[PBEsol on rescaled r2SCAN geometries (VASP)] Al (Fm3̄m), Be substituting for Al at the (111) coherent twin boundary (remark: not checked against measurements): E_seg at the site nearest the fault plane, negative for binding = 0.038 eV, minimum segregation energy among sites near the fault, negative if attractive = -0.011 eV
[BEEF-vdW on rescaled rev-vdW-DF2 geometries] substitutional Ag on the Si site 0.6 Å below the Ni-terminated δ-Ni₂Si(100) surface, axes b < a < c (remark: the same calculation in rev-vdW-DF2 missed its lab check on pure metals): E_segr from a like site at 3.5 Å depth to this site (negative if exothermic) = -0.55 eV
[r2SCAN meta-GGA] C1 Si1 (F4̄3m), Tl_Si at the (111) extrinsic stacking fault, charge -1 (remark: not checked against measurements): dopant segregation energy at the site closest to the fault plane, taken from the side of the polar fault with the lower dopant energy, negative values meaning segregation is favored = 0.133 eV, dopant segregation energy at the most favorable site near the fault, taken from the side of the polar fault with the lower dopant energy, negative values meaning segregation is favored = -0.023 eV
[r2SCAN meta-GGA] Ru (P6₃/mmc), Ni substituting for Ru at the (101̄2) coherent twin boundary (remark: not checked against measurements; the reference site may not be converged): ΔE_seg (smaller-volume site in the fault plane, negative = segregation favored) = -0.480 eV
[r2SCAN+rVV10 on rescaled rev-vdW-DF2 geometries] N_Si in the surface plane of C54-TiSi₂(111) (Si termination), axes a < b < c, N relaxes off the site (remark: the same calculation in rev-vdW-DF2 missed its lab check on pure metals; the clean surface is partly reconstructed; reference state: metastable, as a structure with a displaced host atom lies lower): E_segr from a like site at 4.4 Å depth to this site (negative if exothermic) = -2.13 eV
[r2SCAN meta-GGA] Ag (Fm3̄m), Mn_Ag at the ISF on the (111) plane (remark: not checked against measurements): E_seg at the site nearest the fault plane, negative for binding = 0.003 eV
[r2SCAN meta-GGA] Al1 Ru1 (Pm3̄m), chromium on a ruthenium site at an antiphase domain boundary lying on (110), with a shift of 1/2[1-11], after sliding sideways from the ideal structure (remark: not checked against measurements): E_seg at the site nearest the fault plane, negative for binding = 0.085 eV, minimum segregation energy among sites near the fault, negative if attractive = -0.041 eV
[r2SCAN (VASP)] Au (Fm-3m), Ge on Au's site at the intrinsic stacking fault on (111) (remark: not checked against measurements): E_seg at the site nearest the fault plane, negative for binding = -0.050 eV
[HSE06 on r2SCAN geometries (VASP)] Ga1 P1 (F4̄3m), Si substituting for P at the (111) coherent twin boundary, a rotation twin, charge -1 (remark: not checked against measurements; uncertain by about 0.005 eV from the potential step across the fault): dopant segregation energy at the site closest to the fault plane, taken from the side of the polar fault with the lower dopant energy, negative values meaning segregation is favored = 0.007 eV, dopant segregation energy at the most favorable site near the fault, taken from the side of the polar fault with the lower dopant energy, negative values meaning segregation is favored = -0.001 eV
[RPBE on r2SCAN geometries] Re (P6₃/mmc), arsenic on a rhenium site at an I2-type (0001) stacking fault (remark: not checked against measurements; the reference site may not be converged): E_seg at the site nearest the fault plane, negative for binding = 0.260 eV, minimum segregation energy among sites near the fault, negative if attractive = -0.013 eV
[BEEF-vdW on rescaled rev-vdW-DF2 geometries] Ag_Ru defect 0.2 Å beneath the CsCl-type RuSi(110) surface with mixed Ru/Si termination (remark: the same calculation in rev-vdW-DF2 missed its lab check on pure metals; reference state: run without spin, though it may be magnetic): E_segr from a like site at 4.2 Å depth to this site (negative if exothermic) = -2.07 eV
[HSE06 on r2SCAN geometries (VASP)] Ge (Fd3̄m), Au interstitial at the (111) coherent twin boundary, charge +1 (remark: not checked against measurements; the reference site may not be converged): E_seg at the most favorable fault site, negative for attraction to the fault = -0.100 eV